Simulation summary

TlAgSO4 (P63) | r2SCAN | volume: 17.1 Å³ per atom